Within DFT-PBE, a neutral barium vacancy defect (Vac<sub>Ba</sub>) in Ba2 Cu2 La1 O8 Ta1 [P4/mmm] (supercell size: 28 atoms) is found to have an average DOS within approximately ±0.4 eV of the Fermi level of 0.395 states/eV per atom.
Within DFT (LDA), a neutral gallium antisite on the silver site (Ga<sub>Ag</sub>) in Ag1 Ga1 O2 [P3m1] (supercell size: 36 atoms) is found to have an average outward breathing displacement of the defect's nearest neighbours of -0.308 angstrom and a maximum change in position of a host atom of 0.530 angstrom.
Within DFT-PBE, TiSiC2 [P3m1] is found to have an enthalpy of formation of -0.16 eV per atom.
The (010) face of Ge1 Pb3 Sn2 [Imm2] (slab thickness = 7.0 Å) was studied in DFT-PBEsol, where its surface energy equals 0.50 J m⁻².
Within MACE-MPA-0 (machine-learned potential), a silver-on-calcium substitution (Ag<sub>Ca</sub>) (site 1 of 3) in Ca1 O2 Zn1 [P3m1] (1 out of 12) is found to have an energy of substitution of 5.54 eV.
Within DFT-PBEsol, the (110) surface of zinc-blende ZnSe [F-43m] (12.0 Å film) is found to have an average nearest-neighbor distance of 2.405 angstrom, an extent of the slab's atomic coordinates along the surface normal of 10.33 angstrom and a shortest interatomic distance of 2.381 angstrom.
Ge2 Ni3 Pd1 Pt2 Si1 [Pm] was studied in RPBE, where its average DOS within approximately ±0.4 eV of the Fermi level equals 0.312 states/eV per atom and its Pt<sub>3</sub>Ni<sub>3</sub>Ge<sub>2</sub>Si–Pd<sub>3</sub>Ni<sub>3</sub>Ge<sub>2</sub>Si mixing energy (Pm endmembers as reference) equals -13.38 meV atom⁻¹.
Within DFT-PBEsol, Ca1 O4 Sr1 [I422] is found to have a calculated E<sub>g</sub> (direct) of 3.055 eV.
Within DFT (LDA), MoSeTe [Pnma] is found to have an enthalpy of formation of -0.38 eV per atom.
CsZnBr3 [P63/mmc] was studied in MS2 (remark: doubtful: it includes the strain energy of another functional's geometry), where its enthalpy of formation equals -1.37 eV per atom.
A sulfur-on-bromine substitution (S<sub>Br</sub>) in a sheet of Br2 Ca2 Cu1 O2 (1 out of 8) was studied in DFT-PBEsol, where its a-axis lattice constant equals 3.818 angstrom, its vertical distance between the top and bottom atoms equals 5.987 angstrom, its average of the 5 shortest interatomic distances from the doping site equals 2.716 angstrom and its areal strain based on area per atom equals 0.042 %.
A neutral O interstitial in monoclinic NaOH [P21/m] (24-atom cell, from the pure elements) was studied in MACE-MPA-0+D3(BJ) (machine-learned potential), where its defect formation energy equals 1.15 eV.
Within DFT-PBEsol, N substituting for O in Li3OCl [Pm-3m] (1 in 8) is found to have an energy of substitution of 6.05 eV.
Within DFT-r2SCAN, a palladium-on-rhodium substitution (Pd<sub>Rh</sub>) in Ga4 Li2 Pt1 Rh1 [R-3m] (biaxially strained by +2% in the (0001) plane ({111} in cubic notation), 25% replaced by palladium) is found to have an average DOS within approximately ±0.4 eV of the Fermi level of 0.292 states/eV per atom.
Within PBE+D3(BJ), a two-dimensional crystal of As3 Br3 Sb4 [C2/m] (layer count 1) is found to have a work function Φ of 4.93 eV.
Within DFT-PBEsol, cristobalite-like BPO<sub>4</sub> is found to have an enthalpy of formation of -2.42 eV per atom.